Computed values

compound  system  method  remark  ΔE_uptake of the ligand [eV]
ScF3(100) at its sixfold site  reaction Sc* + PMe3(g) → Sc(PMe3)* at a top Sc atom (originally bonded to 6 F), 1.62 nm² cell  r2SCAN+rVV10  not checked against measurements; a state may be metastable  -1.24
amorphous ZrF4  reaction Zr* + F* + HNMe2(g) → Zr(NMe2)* + HF(g) at a top Zr atom (originally bonded to 6 F), 1.39 nm² cell  rev-vdW-DF2//r2SCAN+rVV10  not checked against measurements; one site of one small amorphous model  0.72
bare r-SnO₂(110) (r = rutile)  reaction Sn(OiPr)* + iPrOH(g) → Sn(OiPr)2* + H* (on O) at a top Sn atom (originally bonded to 5 O), 1.29 nm² cell  RPBE//r2SCAN+rVV10  not checked against measurements; a state may be metastable; sensitive to the slab's thickness  0.49
YF₃(010) with one added YF₃ unit  reaction Y* + F* + Sn(acac)2(g) → Y(acac)* + SnF(acac)(g) at the added Y atom (originally bonded to 6 F), 1.66 nm² cell  rev-vdW-DF2//r2SCAN+rVV10  not checked against measurements  -0.59
CrF₃(011̄2) at its fivefold site  reaction Cr(NMe2)* + F* + Ga(NMe2)3(g) → Cr(NMe2)2* + GaF(NMe2)2(g) at a top Cr atom (originally bonded to 5 F), 1.27 nm² cell  rev-vdW-DF2//r2SCAN+rVV10  not checked against measurements; a ligand is more a radical than an anion; a state may be metastable; another spin state is close in energy; electrons also move or pair; includes a change of distant moments; its electronic state is in doubt  0.10
bare CuO(111)  reaction Cu* + H(Me2amd)(g) → Cu(Me2amd)* + H* (on O) (Me2amd = N,N'-dimethylacetamidinate) at a top Cu atom (originally bonded to 3 O), 1.39 nm² cell  r2SCAN+rVV10  not checked against measurements; r2SCAN+rVV10 distorts this crystal's cell  -2.39
alpha-AlF₃ (011̄2), 6-fold coordinated site  reaction Al(tfac)* + F* + Htfac(g) → Al(tfac)2* + HF(g) (tfac = trifluoroacetylacetonate) at a top Al atom (originally bonded to 6 F), 1.92 nm² cell  ωB97M-V//r2SCAN+rVV10  not checked against measurements; a state may be metastable  -0.07
fluorinated m-HfO₂(1̄11), F areal density 18.3 × 10¹⁴ cm⁻²  reaction HfBr2* + F* + SiBr4(g) → HfBr3* + SiFBr3(g) at a top Hf atom (originally bonded to 6 F; already out on the surface, 6.3 Å from its lattice site), in a rebuilt form of the surface, 1.31 nm² cell  ωB97M-V//r2SCAN+rVV10  not checked against measurements; the surface has many rebuilt forms, and lower ones may exist; the surface is metastable, as it has a lower form  -0.27
F-covered bixbyite Y₂O₃(111) with 3.1 F atoms per nm²  reaction Y(OCH3)2* + F* + CH3OH(g) → Y(OCH3)3* + HF(g) at a top Y atom (originally bonded to 3 O and 3 F), 1.94 nm² cell  rev-vdW-DF2//r2SCAN+rVV10  not checked against measurements  0.53
ZnF₂(110) with one added ZnF₂ unit  reaction Zn(PMe3)* + PMe3(g) → Zn(PMe3)2* at the added Zn atom (originally bonded to 5 F), 1.65 nm² cell  HSE06-D3(BJ)//r2SCAN+rVV10  not checked against measurements; a state may be metastable  -1.23
HfF4(-111)  reaction HfH* + F* + SiH4(g) → HfH2* + SiH3F(g) at a top Hf atom (originally bonded to 6 F), 1.78 nm² cell  ωB97M-V//r2SCAN+rVV10  not checked against measurements  1.01
fluorinated bixbyite In2O3(111), with 3.4 F per nm²  reaction In(OiPr)2* + F* + iPrOH(g) → In(OiPr)3* + HF(g) at a top In atom (originally bonded to 3 O and 3 F), 1.78 nm² cell  rev-vdW-DF2//r2SCAN+rVV10  not checked against measurements; a state may be metastable  0.22